Calculated properties

- ferroelectric orthorhombic HfO2, Al_Hf–Mg_Hf complex: PBE0 (remark: the host may rearrange around Al_Hf–Mg_Hf(0); the host may rearrange around Mg_Hf(0)) binding energy (positive if they attract) (Al_Hf(0) + Mg_Hf(0) → Al_Hf–Mg_Hf(0)) 1.30 eV
- wurtzite-derived Mg2SbN3, Si_Sb defect: HSE transition level above valence band (0/-1) 1.03 eV, transition level below conduction band (0/-1) 1.67 eV
- TaWO4(010) surface (space group Cmmm), outermost layer O, subsurface TaWO2, from the bulk band edges: r2SCAN+U ionization potential 4.87 eV
- KPrSiS4 (space group P21), (10-4) surface, ending in K (out of K2Pr2Si2) over S, half a plane of K2Pr2Si2, 2 S, S, S, S, 2 S, KPr2Si2 (out of K2Pr2Si2) and 2 S: r2SCAN+rVV10 (remark: 4f levels left out) theoretical gap at face 2.63 eV
- α-VO(TeO3), neutral v_O defect, Wyckoff position 4e at (0.24, 0.55, 0.51), O-rich limit: r2SCAN+U change of net moment 2 μB
- La5Ru2 (space group C2/c), neutral Ru vacancy, Ru-rich: r²SCAN formation energy 1.27 eV
- ScTi2N3(011) surface (space group Immm), outermost layer Sc, subsurface N: r²SCAN work function 3.16 eV
- cubic Sc2O3 (space group Ia-3), N_O–Si_Sc complex: PBE0 transition level above valence band (+5/+4) 1.14 eV, transition level above valence band (+4/+3) 1.86 eV, transition level above valence band (+3/+2) 2.24 eV, transition level above valence band (+2/+1) 2.34 eV, transition level above valence band (+1/0) 2.51 eV, transition level above valence band (0/-2) 5.61 eV
- aragonite (CaCO3), Ca_i defect: r2SCAN with HSE06 band edges (remark: further charges may be stable) transition level above valence band (+2/0) 3.83 eV, transition level below conduction band (+2/0) 2.38 eV
- C15 ScIr2 (space group Fd-3m), (111) surface, ending in half a plane of Sc over 3 Ir: r²SCAN work function 3.65 eV
- 1T-SnSe2 (space group P-3m1), Ni_Sn defect: HSE (remark: further charges may be stable) transition level above valence band (+2/0) 0.26 eV, transition level below conduction band (+2/0) 1.04 eV, transition level above valence band (0/-1) 0.95 eV, transition level below conduction band (0/-1) 0.35 eV
- SrMgAu2Ga2(0001) surface (space group P-3m1), outermost layer half a plane of Sr, subsurface Ga: r²SCAN outer atoms move out from slab middle (Sr) -0.32 Å
- ordered AlSb0.25As0.75 (space group P-43m), O_As defect, at the chemical potential limit most favorable to the defect: r2SCAN+rVV10 with HSE06 band edges formation energy with Fermi level in mid gap 2.67 eV
- La2MoO6 (space group I41/acd), interstitial La: DD-RSH-CAM transition level above valence band (+3/0) 3.39 eV, transition level below conduction band (+3/0) 1.75 eV
- BaNi2(PO4)2(01-15) surface (space group R-3), outermost layer O, subsurface O: r2SCAN+U outer atoms move out from slab middle (O) 0.04 Å
- Y6RhTe2(101) surface (space group Pnma), outermost layer Y, subsurface half a plane of Y, Rh, Y, Te and Y: r2SCAN+rVV10 surface energy 1.08 J/m2